First-principles data

| Formula | Space group | Functional | Remark | Formation energy [eV per atom] | measured |
|---|---|---|---|---|---|
| TiTaNbAl9 | Fmm2 | SevenNet-0 (machine-learned potential) | - | -0.38 | - |
| Pb2NbSnO6 | P4/mmm | GGA-PBEsol | - | -1.74 | - |
| FePtPdNi | Pmmm | r²SCAN | doubtful: it includes the strain energy of another functional's geometry | -0.21 | - |
| Fe$_2$OTe | P2$_1$/m, #11 | GGA-PBE | - | -0.41 | - |
| cubic LuH$_2$ | - | GGA-PBEsol | - | -0.74 | formation enthalpy -49.5 kcal/mol, or -0.716 eV/atom (from dissociation pressures) |
| IrPtSi | F$\bar{4}$3m, #216 | GGA-PBEsol | - | -0.69 | - |
| GaAuSr$_2$O$_4$ | P4/mmm, #123 | PBE+D4 | doubtful: it includes the strain energy of another functional's geometry | -1.72 | - |
| AlMn$_3$B$_2$ | P6$_3$/mmc, #194 | GGA-PBE | - | -0.16 | - |
| CoBa$_2$P$_2$O$_8$ | C2/m, #12 | PBE+U | - | -2.96 | - |
| BiAuS$_2$ | P3m1, #156 | PBEsol+D3(BJ) | doubtful: it includes the strain energy of another functional's geometry | 0.00 | - |
| AlYO$_3$ | I4/mcm, #140 | SevenNet-0+D3(BJ) (machine-learned potential) | - | -3.42 | AlYO3 (perovskite, Pnma): formation enthalpy -1813.4 kJ/mol (298 K) |
| In$_3$AgNi$_2$ | Cmmm, #65 | LDA | - | -0.16 | - |
| Sr2ZrPbO6 | I4/m | MACE-MPA-0 (machine-learned potential) | - | -2.63 | - |
| Co2RuSi6 | Immm | MACE-MPA-0 (machine-learned potential) | doubtful: it relaxed to a cell whose proportions differ from the given one's by over 8% | -0.41 | - |
| In$_3$Cu | P6$_3$/mmc, #194 | GGA-PBEsol | - | 0.15 | - |
| MoCo8Ni | P3m1 | GGA-PBEsol | - | 0.09 | - |
| Fe2PtPd3Ni2 | Pmm2 | SevenNet-l3i5 (machine-learned potential) | - | -0.10 | - |
| TiPdNi2Si8 | Cmmm | GGA-PBE | doubtful: it includes the strain energy of another functional's geometry | -0.23 | - |
| Ru$_3$WO$_8$ | Cmmm, #65 | WC | doubtful: it includes the strain energy of another functional's geometry | -1.38 | - |
| Pb$_3$SnSe$_2$Te$_2$ | C2/m, #12 | GGA-PBE | - | -0.45 | - |
| ReMo$_3$S$_8$ | Pmm2, #25 | optB88-vdW | doubtful: it includes the strain energy of another functional's geometry | -0.96 | - |
| NiPtGeSi | P2$_1$, #4 | GGA-PBEsol | doubtful: it includes the strain energy of another functional's geometry | -0.35 | - |
| ordered HgSe$_{0.4}$Te$_{0.6}$ | Cm, #8 | revTPSS | doubtful: it includes the strain energy of another functional's geometry | -0.11 | - |
| hexagonal InNi$_2$ | - | MACE-MPA-0 (machine-learned potential) | - | -0.03 | - |
| Pt3PdSi4 | Pm | RPBE+SOC | doubtful: it includes the strain energy of another functional's geometry | -0.57 | - |
| PtNiSi | F-43m | GGA-PBEsol | - | -0.21 | - |
| HgPbTe$_2$ | R$\bar{3}$m, #166 | LAK | doubtful: it includes the strain energy of another functional's geometry | -0.08 | - |
| AsTaO4 | Cmmm | MACE-MPA-0 (machine-learned potential) | - | -2.12 | - |
| ordered Hf$_{0.5}$Zr$_{0.5}$O$_2$ | C2, #5 | GGA-PBE | doubtful: it includes the strain energy of another functional's geometry | -3.47 | - |
| Pb6S3SeTe2 | P3m1 | LDA | doubtful: it includes the strain energy of another functional's geometry | -0.31 | - |
| Zn$_2$HgCdTe$_4$ | I$\bar{4}$, #82 | GGA-PBEsol | - | -0.33 | - |
| Cd$_6$S$_2$SeTe$_3$ | Cm, #8 | LDA | - | -0.47 | - |